Crystal & Symmetry & Method & Result \\
\hline
SiF$_{2}$ & Cmcm, #63 & HSE06 & energy of formation -2.6 eV/atom \\
BiTeBr(10$\bar{1}$3) slab & P3m1, #156 & r2SCAN+rVV10 & surface energy 0.3 J/m2 \\